DFT results

formula, symmetry, experiment, theory, remark, calculated band gap [eV]
Ti2Fe3Sn, P-3m1, -, DFT-r2SCAN, -, 0.00
Hf1 N4 Zr2, R-3m, -, r2SCAN+rVV10, -, 1.46
CdMo3S4, P1, -, DFT-HSE06, -, 1.54
SnIBr, Pnma, -, r2SCAN+rVV10, -, 2.63
Bi1 C1 F1 O3, Amm2, -, DFT-HSE06, -, 5.57
Br2 Cl2 Pb1, C2/m, -, DD-RSH-CAM with spin-orbit coupling, -, 3.83
Tl2SeI2Br4, I4/m, -, DFT-HSE06, -, 2.01
Cu1 Lu2 Na1 O4, P-3m1, -, DFT-r2SCAN, -, 2.88
K2S2, P-62m, -, DFT-HSE06, -, 2.57
O5 Pr4 Se1, Pm, -, DFT-HSE06, 4f levels left out, 3.98
ScZrF7, Amm2, -, DFT-r2SCAN, -, 6.03
Cr2O3 (chromium sesquioxide), Ia-3, Cr2O3 (R-3c): band gap 3.4 eV, DFT-HSE06, -, 3.72